## La<sub>4</sub>Cu<sub>2</sub>N (space group I4/mmm)
DFT (r2SCAN) results
Re(ε) at 633 nm: 0.83
imaginary part of the relative permittivity at 633 nm: 16

## Mg<sub>2</sub>Ru<sub>2</sub>SnGe (space group P4mm)
DFT (r2SCAN) results
Re(ε) at 633 nm: -0.77
imaginary part of the relative permittivity at 633 nm: 19

## TiPt8Zn2 (space group C2/m)
DFT (r2SCAN) results
Re(ε) at 633 nm: -1.5
imaginary part of the relative permittivity at 633 nm: 35

## Fe<sub>4</sub>Ni (space group Fmmm)
DFT (r2SCAN) results
Re(ε) at 633 nm: -2.7
imaginary part of the relative permittivity at 633 nm: 19

## Nb<sub>2</sub>MoIr (space group P4/mmm)
DFT (r2SCAN) results
Re(ε) at 633 nm: -11
imaginary part of the relative permittivity at 633 nm: 39

## MgPd<sub>2</sub>Ag<sub>6</sub> (space group C2/m)
DFT (r2SCAN) results
Re(ε) at 633 nm: -9.6
imaginary part of the relative permittivity at 633 nm: 6.3

## YMnAl<sub>2</sub> (space group Cmcm)
DFT (r2SCAN) results
Re(ε) at 633 nm: -1.4
imaginary part of the relative permittivity at 633 nm: 23

## NiAs-type platinum monobismuthide
DFT (r2SCAN) results
Re(ε) at 633 nm: -16
imaginary part of the relative permittivity at 633 nm: 23

## Mg<sub>3</sub>Au<sub>4</sub>Ga<sub>7</sub> (space group C2/m)
DFT (r2SCAN) results
Re(ε) at 633 nm: -21
imaginary part of the relative permittivity at 633 nm: 29

## Pt<sub>2</sub>RhTe<sub>6</sub> (space group C2/m)
r2SCAN+rVV10 results
Re(ε) at 633 nm: 9.1
imaginary part of the relative permittivity at 633 nm: 19

## Mg3Ga3Al (space group C2/m)
DFT (r2SCAN) results
Re(ε) at 633 nm: 3.6
imaginary part of the relative permittivity at 633 nm: 37

## Sr<sub>2</sub>Au<sub>4</sub>Zn<sub>2</sub>Ga (space group I4/mmm)
DFT (r2SCAN) results
Re(ε) at 633 nm: -8.4
imaginary part of the relative permittivity at 633 nm: 9.0

## HoRu4B4 (space group I41/acd)
DFT (r2SCAN) results
Re(ε) at 633 nm: 6.3
imaginary part of the relative permittivity at 633 nm: 29

## Sr<sub>2</sub>Mg<sub>3</sub>Au<sub>6</sub> (space group R-3c)
DFT (r2SCAN) results
Re(ε) at 633 nm: -10
imaginary part of the relative permittivity at 633 nm: 16

## NdCoGe<sub>3</sub> (space group I4mm)
DFT (r2SCAN) results
Re(ε) at 633 nm: 2.8
imaginary part of the relative permittivity at 633 nm: 28

## Ba<sub>2</sub>Cu<sub>3</sub>InGe<sub>4</sub> (space group P-4m2)
DFT (r2SCAN) results
Re(ε) at 633 nm: 3.5
imaginary part of the relative permittivity at 633 nm: 14

## ordered Ba<sub>0.5</sub>Ca<sub>0.5</sub>Pd<sub>2</sub> (space group F-43m)
DFT (r2SCAN) results
Re(ε) at 633 nm: 3.7
imaginary part of the relative permittivity at 633 nm: 27

## Au5Zn2 (space group C2/c)
DFT (r2SCAN) results
Re(ε) at 633 nm: -20
imaginary part of the relative permittivity at 633 nm: 8.0

## ordered Ba<sub>0.5</sub>Sr<sub>0.5</sub>Ge (space group Pmc2<sub>1</sub>)
DFT (r2SCAN) results
Re(ε) at 633 nm: 13
imaginary part of the relative permittivity at 633 nm: 14

## Ba<sub>2</sub>Sr<sub>2</sub>Pt<sub>3</sub> (space group C2/m)
DFT (r2SCAN) results
Re(ε) at 633 nm: 2.9
imaginary part of the relative permittivity at 633 nm: 8.6

## MoNiRhPt (space group I-4m2)
DFT (r2SCAN) results
Re(ε) at 633 nm: 13
imaginary part of the relative permittivity at 633 nm: 44

## La<sub>2</sub>Ni<sub>4</sub>BiSb<sub>3</sub> (space group P-4m2)
DFT (r2SCAN) results
Re(ε) at 633 nm: 1.9
imaginary part of the relative permittivity at 633 nm: 16

## LaAu2Al2 (space group P4/nmm)
DFT (r2SCAN) results
Re(ε) at 633 nm: -3.2
imaginary part of the relative permittivity at 633 nm: 13

## RhPd (space group R-3m)
DFT (r2SCAN) results
Re(ε) at 633 nm: -29
imaginary part of the relative permittivity at 633 nm: 26